Simulation summary

Within r2SCAN, orthorhombic LaWFe (Imma, orthorhombic) is found to have an E<sub>form</sub> of 0.6 eV per atom.
Within PET-OMat-S (machine-learned potential), orthorhombic Hf<sub>2</sub>Zr<sub>2</sub>RuRh<sub>3</sub> (Amm2, orthorhombic) (1/1 superlattice) is found to have an E<sub>form</sub> of -0.8 eV per atom.
Within PET-OMat-S (machine-learned potential), orthorhombic AlGaSSe<sub>2</sub> (Imm2, orthorhombic) (1/1 superlattice) is found to have an E<sub>form</sub> of -0.7 eV per atom.
tetragonal SrZnPF (P4/nmm, tetragonal) was studied in HSE06, where its E<sub>form</sub> equals -2.0 eV per atom.
trigonal YHf<sub>2</sub>N<sub>3</sub> (P-3m1, trigonal) was studied in PET-OMat-S (machine-learned potential), where its E<sub>form</sub> equals -1.8 eV per atom.
Within optB88-vdW, trigonal TaPtSe<sub>3</sub>Te (P3m1, trigonal) (remark: doubtful: it includes the strain energy of another functional's geometry) is found to have an E<sub>form</sub> of -0.4 eV per atom.
monoclinic ZnRuPt<sub>3</sub> (P2/m, monoclinic) (1/1 superlattice) was studied in MS1 (remark: doubtful: it includes the strain energy of another functional's geometry), where its E<sub>form</sub> equals 0.0 eV per atom.
Hf2TaNbSi2 (Pma2) (1 + 1 superlattice) was studied in PET-MAD-S 1.6 (machine-learned potential), where its E<sub>form</sub> equals -0.7 eV per atom.
Within LDA, TaMo3 (P4/mmm) (remark: doubtful: it includes the strain energy of another functional's geometry) is found to have an E<sub>form</sub> of -0.1 eV per atom.
orthorhombic Hf<sub>2</sub>Zr<sub>2</sub>FeCoNi<sub>2</sub> (Amm2, orthorhombic) (1/1 superlattice) was studied in optB86b-vdW (remark: doubtful: it includes the strain energy of another functional's geometry), where its E<sub>form</sub> equals -0.4 eV per atom.
FeNi5 (Cmmm) was studied in r2SCAN, where its E<sub>form</sub> equals -0.1 eV per atom.
tetragonal RhAuIn<sub>4</sub> (P4/mmm, tetragonal) was studied in r2SCAN, where its E<sub>form</sub> equals -0.4 eV per atom.
tetragonal Ti<sub>2</sub>Co<sub>2</sub>Ni<sub>2</sub>GaAl (P-4m2, tetragonal) was studied in SevenNet-0 (machine-learned potential), where its E<sub>form</sub> equals -0.6 eV per atom.
Experimentally, Mo3Si (Pm-3n) has a formation enthalpy of -125.2 kJ/mol (single crystal, 298 K). Within LDA, A15 Mo<sub>3</sub>Si (Pm-3n, cubic) (remark: doubtful: it includes the strain energy of another functional's geometry) is found to have an E<sub>form</sub> of -0.4 eV per atom.
Within r2SCAN, rhombohedral CuGeAsTe (R3m, rhombohedral) is found to have an E<sub>form</sub> of -0.1 eV per atom.
B2 NiMn was studied in HSE06, where its E<sub>form</sub> equals -0.4 eV per atom.
Within WC, monoclinic BaSrMg<sub>2</sub>O<sub>8</sub> (C2, monoclinic) (1/1 superlattice) (remark: doubtful: it includes the strain energy of another functional's geometry) is found to have an E<sub>form</sub> of -1.7 eV per atom.
Within LDA, orthorhombic Sr4SeSTe2 (Pmm2, #25) (remark: doubtful: it includes the strain energy of another functional's geometry) is found to have an E<sub>form</sub> of -2.1 eV per atom.
Ca4CdSnPb (R-3m) (2 + 2 superlattice) was studied in WC, where its E<sub>form</sub> equals -0.6 eV per atom.
Within PBEsol, rhombohedral CsBrCl<sub>2</sub> (R-3m, rhombohedral) is found to have an E<sub>form</sub> of -1.2 eV per atom.
tetragonal PdNiSi (P4/nmm, tetragonal) was studied in PBEsol, where its E<sub>form</sub> equals -0.7 eV per atom.
BaCaCuZn4Ge3 (Pmm2) (1 + 1 superlattice) was studied in PBEsol, where its E<sub>form</sub> equals -0.3 eV per atom.
hexagonal PtNi<sub>3</sub> (P6<sub>3</sub>/mmc, hexagonal) was studied in PET-OMat-S (machine-learned potential), where its E<sub>form</sub> equals 0.0 eV per atom.
Within SevenNet-0 (machine-learned potential), MgVIrZn (F-43m) is found to have an E<sub>form</sub> of -0.2 eV per atom.